First-principles data

Formula; Symmetry; System; Method; Remark; Result
clean c-TaN(100) with a distorted structure; -; "surface N atom (bonded to 5 Ta, and to Ru of the adsorbate; 0.8 Å below the adsorbate-free surface's top heavy atom) beside intact adsorbed RuO4, areal coverage of 0.65 per square nanometer"; r²SCAN on r²SCAN+rVV10 geometries; "the thin slab distorts; the surface is metastable, as it has a lower form; partly dissociated, with a bond stretched by over 18%; may be in another magnetic state; a bond of the surface opens"; "ground-state q_Bader(N) -1.65 e; Bader charge on core-ionised N, counting the hole's positive charge -1.40 e"
hexagonal gallium nitride; -; Sc_Ga-N_i complex, charge -1, atom: Sc with 5 N at 1.99 to 2.12 Å, part of the defect; PBEsol ΔSCF on r²SCAN geometries; such values missed their lab check, which had only other elements; Sc 2p BE shift referenced to the scandium-on-gallium defect with charge 0 -1.23 eV
non-crystalline In-Ga oxide of metal composition In:Ga = 1:2; -; "O atom (neighbours Ga at 1.82 Å (which has 4 O), Ga at 1.87 Å (4 O), In at 2.15 Å (5 O); 2.58 Å from the defect) at an O vacancy holding one H (charge +1; as H on metal; the missing O was bonded to 2 In and 2 Ga; nearest metals Ga at 1.9 Å, In at 2.1 Å, In at 2.3 Å, Ga at 2.5 Å and Ga at 3.7 Å)"; r²SCAN ΔSCF; "not checked against measurements; a learned potential made the glass; the structure isn't a minimum in HSE06; without the cell's charged background, about 0.2 eV higher per unit of positive charge"; ΔEB(O 1s) with respect to the pristine-film O average 0.98 eV
2×2 Al adatom structure of clean AlN(0001); -; "reaction N2H4(g) → NH2* + NH2* (dissociative adsorption; NH2 goes to the Al adatom and NH2 to the Al rest atom) at an adatom and the nearest rest atom (bare Al and bare Al), cell cross-section 1.00 nm² parallel to the surface"; r²SCAN+rVV10; "an electron probably moves on adsorption; the surface has already gained unpaired spins"; "ZPE correction to the activation barrier, relative to the adsorbed state -0.08 eV; zero-point energy correction to the adsorption energy before reaction 0.07 eV"
reconstructed amorphous Al2O3 with F; -; recoil ejection of AlF from the surface, collective kick of the AlF unit (shared ligands in) along the surface normal, outward, 3 Al–O and 1 F–Al bonds to the surface, Al at −2.74 Å relative to the highest atom, 1.11 nm² cell, 0 K; r2SCAN meta-GGA; "not checked against measurements; a learned potential made the glass"; unrelaxed removal energy of neutral AlF (all atoms fixed) 13.23 eV
beta-Si3N4; P63/m; Si on N's site next to interstitial H, on the N site with 3 Si neighbours at a mean 1.74 Å, net spin 1 μB at charge -1 and 0 μB at charge -2, in a metastable form at charge -2; DD-r²SCAN + one-dimensional multiphonon theory with HSE06 coupling; "one charge is never the lowest (negative U); the pair isn't bound at some charges; depends on where the coupling is taken; such values missed their lab check badly, and real capture can be far faster"; electron-capture cross section of the -1 charge state at 300 K, direct multiphonon process 9.5e-19 cm²
bare Mo(110); -; "F atom (bonded to Ti, and to Mo of the surface; one of 3 alike) of intact adsorbed TiF4, coverage 0.89 per nm²"; RPBE ΔSCF on r²SCAN+rVV10 geometries; not checked against measurements; BE(F 1s) + Φ(adsorbate-free surface) − BE(F 1s, F bonded to Ti in TiF4 gas) -3.80 eV
outward diffusion of H at the Sc-terminated ScSi(010) surface; -; axes c < a < b, the most weakly bound atom of an adsorbed layer of 10.3 H atoms/nm² (6 per cell), with the others left on the surface, from its most stable site 2.15 to 4.3 Å deep to that up to 2.15 Å deep; RPBE on rescaled rev-vdW-DF2 geometries; not checked against measurements; overall electronic energy barrier (w/o ZPVE) 0.82 eV
gaseous BiGa(tBu)3(Et)3; -; from the crystal with space group P21/c, 4 formula units per primitive cell; rev-vdW-DF2; -; "net dipole moment 2.95 D; mean Ga–C bond distance 2.053 angstrom; mean Bi–C bond distance 2.288 angstrom; mean Bi–Ga bond distance 2.993 angstrom"
reaction CH2CCHNCH* → CH2CCHN* + CH* on Al/Cu-terminated θ-CuAl2(101); -; -; r²SCAN+rVV10//rev-vdW-DF2; "the same calculation in rev-vdW-DF2 missed its lab check; the surface itself rearranges"; forward activation barrier from the adsorbed reactant 1.28 eV
a-HfO2 terminated by OH at an areal density of 6.7 nm⁻²; -; "band of the bend of OH bonded to two Hf (mixed with the antisymmetric Hf-O stretch of OH bonded to two Hf; the 5th highest in wavenumber of 5 such; one mode per cell) at the reacting site before the step O-HfCl3* + H2O → O-HfCl2(OH)* + HCl (earlier: HfCl4 binds at O-H and loses Cl as HCl), cell covering 1.2 square nanometres"; DFT (PBEsol); "such values missed their lab check in r2SCAN+rVV10; one small patch, and a learned potential made the glass"; harmonic vibrational wavenumber ν̃ 589 cm-1
CF3C(O)CC(CF3)O* → CC(CF3)O* + CF3CO* on Ir(100); -; -; r²SCAN+rVV10//rev-vdW-DF2; the same calculation in rev-vdW-DF2 missed its lab check; forward activation barrier from the adsorbed reactant 1.10 eV
2H-WS2; P63/mmc; N on S's site, 2H polytype, at the measured lattice, charge 0, C3v symmetry; HSE06 hybrid DFT; -; mean separation of the defect's nitrogen atom from 3 neighbouring tungsten atoms 2.003 angstrom
adsorbed N atom (N_ad) on free-standing monolayer 1T-ZrSe2; -; -; rev-vdW-DF2; "the same atoms are lower as another defect; such values missed their lab check"; "donor level (+1/0) above Ev 0.10 eV; donor level (+1/0) below Ec 0.35 eV; ε(+1/0) vs. vacuum -5.66 eV"
monoclinic gallium oxide; -; Bi_Ga, Ga site surrounded by 6 O atoms averaging 2.00 Å away, m_tot(q = +1) = 1 μB, m_tot(q = 0) = 0 μB; HSE06 + one-dimensional multiphonon theory; "the host also self-traps holes; such values missed their lab check badly, and real capture can be far faster"; "σp(T = 300 K) for direct multiphonon capture of a hole at a defect of charge 0 1.5e-20 cm²; σp(T = 150 K) for direct multiphonon capture of a hole at a defect of charge 0 6.4e-21 cm²; σp(T = 450 K) for direct multiphonon capture of a hole at a defect of charge 0 4.8e-20 cm²; Cp (300 K, direct multiphonon capture, defect charge q = 0 before capture) 9.1e-14 cm³/s; apparent activation energy Eσ for hole capture at charge 0, from the cross-section near 300 K 0.06 eV"
SiH4 adsorbed on Ni-terminated δ-Ni2Si(100) (axes b < a < c) precovered with 13.4 Si per nm²; -; 1.05 nm² cell; rev-vdW-DF2; this method missed its lab check on clean surfaces; energy of adsorption (negative = exothermic) -0.29 eV
Si–Ge bond cleavage in Si(OH)F2-GeH3 (a cluster model of SiGe) by F⁻ in aqueous solution; -; associative pathway, 3 additional explicit waters, etchant concentration 1 mol/L; LC-ωPBE-D3(BJ)/SMD//B3LYP-D4; this method missed its lab check; "ΔG of the reactant complex vs. separated reactants (25 °C) 19.1 kJ mol⁻¹; G(first intermediate, adduct) − G(separated reactants) at 25 °C -4.3 kJ mol⁻¹; G_rel(TS2) at 25 °C (Si–Ge bond rupture, isolated reactants = 0) 70.9 kJ mol⁻¹; Gibbs free energy of the second intermediate (bond cleaved, new group on the central atom) relative to the separated reactants at 25 °C 50.8 kJ mol⁻¹; ΔG(INT3) vs. separated reactants (bond broken, new group on the center, 25 °C) 60.9 kJ mol⁻¹; Gibbs free energy of the product complex relative to the separated reactants at 25 °C -95.8 kJ mol⁻¹"
layered hexagonal (held flat) AlN with Ca on 16.7% of the cation sites and Ti on 16.7% of the cation sites; -; clamped to the wurtzite phase's (0001) plane at -1% biaxial strain, one quasi-random Al32Ca8Ti8N48 cell; r²SCAN+rVV10; -; "Al effective coordination number 3.4; mean bond length of aluminum atoms 1.830 angstrom; Ca effective coordination number 4.5; mean bond length of calcium atoms 2.181 angstrom; Ti effective coordination number 3.7; mean bond length of titanium atoms 1.892 angstrom"
amorphous In-Ga-Zn-O (In:Ga:Zn = 3:2:1); -; "O atom (bonded to 2 In and 1 Ga; 1.96 Å from the defect) at an O vacancy (charge +2; the missing O was bonded to 1 In and 2 Ga; nearest metals In at 2.3 Å, Ga at 2.3 Å, Ga at 2.4 Å, In at 2.9 Å and In at 3.4 Å)"; LAK on r²SCAN geometries; "such values missed their lab check; a learned potential made the glass; includes a lasting rearrangement of the glass; the sign means little, as η is near 1"; ¹⁷O quadrupole coupling C_Q (eQV_zz/h) 5.12 MHz
amorphous In-Ga-Zn-O (In:Ga:Zn = 2:3:1); -; "O vacancy with one H 3.0 Å away (charge 0; as H on metal; the missing O was bonded to 2 In, 1 Ga and 1 Zn; the metals nearest to the vacant site are In at 1.9 Å, In at 2.0 Å, In at 2.6 Å, In at 2.9 Å and In at 3.4 Å)"; r2SCAN meta-GGA; "not checked against measurements; a learned potential made the glass; the structure isn't a minimum in HSE06; this form is never the stable one in HSE06"; "RMS field spread σB of the whole In, Ga and H EPR hyperfine pattern about its center of gravity 225.8 mT; rms width of the whole ESR spectrum from In, Ga and H hyperfine coupling with the dominant nucleus omitted 97.0 mT; unpaired-spin participation ratio relative to the cell size (about 170 atoms) 0.053"
pristine monoclinic ZrO2(-111); -; "S atom (in ClOS; bonded to O and Cl, and to O of the surface) of reacted SOCl2 (split into ClOS (on O and Zr) and Cl (on Zr)), areal coverage of 0.75 per square nanometer"; r²SCAN on r²SCAN+rVV10 geometries; other products may be lower; ground-state q_Bader(S) 2.24 e
rhodium silicide; Pnma; I trapped at a vacancy of Rh, 5 Rh and 5 Si neighbouring I, after migration of one Si from its own sublattice to that of Rh, energy to create the vacancy included, I supplied by HI liberating H2, Rh removed to a pure Rh reservoir; RPBE on rescaled r²SCAN geometries; not checked against measurements; "dissolution energy neglecting zero-point vibrations 6.14 eV; energy of solution corrected for zero-point vibrations using r2SCAN frequencies 6.16 eV"
third transition state of the Ge-Si bond rupture mechanism in the wet etching of SiGe by aqueous HF2⁻ (cluster model Ge(OH)F2-SiH3); -; "3 further explicit waters, etchant at 1 mol/L, associative path; at this point: Ge-Si breaks and H transfer"; B3LYP-D4/C-PCM; -; "d(Ge–Si) for the bond to the leaving group 3.218 angstrom; magnitude of the imaginary frequency ν‡ 844 cm-1"
non-crystalline In-Zn oxide of metal composition In:Zn = 5:1; -; "In atom (bonded to 6 O; 2.94 Å from the defect) at interstitial H (charge -1; as H on metal; nearest metals In at 1.8 Å, Zn at 1.9 Å, In at 2.8 Å, Zn at 2.9 Å and In at 2.9 Å)"; r2SCAN meta-GGA; "such values missed their lab check, which had only other elements; a learned potential made the glass; usually not the lowest form at this charge"; "¹¹⁵In C_Q 201 MHz; EFG asymmetry parameter η 0.42"
amorphous In-Zn oxide (In:Zn = 2:1); -; "O atom (neighbours Zn at 1.94 Å (which has 4 O), In at 2.05 Å (4 O), In at 2.10 Å (5 O); 3.28 Å from the defect) at an O vacancy holding one H (charge +1; as H on metal; the missing O was bonded to 1 In and 2 Zn; nearest metals Zn at 1.9 Å, In at 1.9 Å, Zn at 2.4 Å, In at 3.4 Å and In at 3.5 Å)"; r²SCAN ΔSCF; "not checked against measurements; a learned potential made the glass; without the cell's charged background, about 0.2 eV higher per unit of positive charge"; ΔEB(O 1s) with respect to the pristine-film O average -0.18 eV
a Si dangling bond (backed by two Si and one O) near the interface of HfSiO4 on Si(001); -; 0.6 Å into the Si from interface 2, the lower (001) face of Si against HfSiO4, total charge 0, reaction: Si-H + H2O → Si-OH + H2; RPBE; "one path at one site in one model; not checked against measurements"; "Ea (forward) 1.50 eV; activation energy for the reverse reaction, Ea,r 1.47 eV; ΔE_rxn 0.03 eV"
gaseous GeOBr; -; name: bromooxogermanium; binary-encounter-Bethe (BEB) theory on G0W0 levels//ωB97X-D3(BJ); not checked against measurements; "electron-impact total ionization cross section (TICS) at 100 eV 8.58 Å²; electron-impact total ionization cross section (TICS) at 200 eV 6.66 Å²; electron-impact total ionization cross section (TICS) at 500 eV 3.84 Å²; electron-impact total ionization cross section (TICS) at 1000 eV 2.31 Å²"
additional S atom in a-TaN; -; in one cell, at the most stable site, with nearby atoms Ta 2.45, Ta 2.50, Ta 2.55, Ta 2.61, N 2.67, Ta 2.69, N 2.73, Ta 3.06 Å away, without zero-point energy; RPBE on rescaled r²SCAN geometries; "not checked against measurements; a most stable site has a host atom moved to another place, and a lower one may have been missed; a learned potential made the glass"; E_sol (most stable site, per atom, vs. triplet S2 gas) -1.42 eV
alpha-quartz silica; -; Cd_Si, charge +1, spin 3/2, about C1 symmetry, nucleus: O with 1 Si at 1.67 Å and 1 Cd at 2.36 Å, 2.78 Å from the atom with the most spin, mean of 2 alike; HSE06 hybrid DFT; a lower, rearranged state exists; spin-up minus spin-down p occupation in the atom's PAW sphere 0.699 electrons
amorphous Ga-Zn oxide (Ga:Zn = 1:1); -; "O atom (bonded to 3 Ga; to 3 Ga and 1 Zn without the defect; 2.78 Å from the defect) at an O vacancy holding one H (charge -1; as H on metal; the missing O was bonded to 1 Ga and 3 Zn; nearest metals Zn at 1.7 Å, Zn at 1.9 Å, Ga at 2.2 Å, Zn at 2.6 Å and Ga at 3.2 Å)"; LAK on r²SCAN geometries; "such values missed their lab check; a learned potential made the glass; metals trap two of the electrons"; ¹⁷O quadrupole coupling C_Q (eQV_zz/h) 3.94 MHz
4H-silicon carbide; -; B_C-Ge_Si complex, 4H polytype, charge +1, spin 1, on the hexagonal site of Si and the quasi-cubic site of C, about C1 symmetry, nucleus: C with 4 Si at 1.88 to 1.90 Å, 3.04 Å from the atom with the most spin; HSE06 hybrid DFT; the ground state is unsure; "carbon-13 contact hyperfine coupling 5.91 MHz; ¹³C anisotropic hyperfine parameter b (A∥ = a + 2b) 4.02 MHz; spin-up minus spin-down electron count in the atom's Voronoi cell 0.084 electrons; l = 0 projected spin population in the atom's PAW sphere 0.003 electrons; spin-up minus spin-down p occupation in the atom's PAW sphere 0.051 electrons"
transition state of the gas-phase oxidative addition Mo(EtCp)2 + SiH4 → MoH(EtCp)2(SiH3); -; on the singlet potential energy surface; ωB97X-D3(BJ); spin-contaminated; "length of the Si-H bond being cleaved 1.50 angstrom; Si-H Mayer bond order (breaking bond) 0.84; forming Mo–Si bond length 3.53 angstrom; MBO(Mo···Si) for the bond being formed 0.12; forming Mo–H bond length 2.36 angstrom; MBO(Mo···H) for the bond being formed 0.11"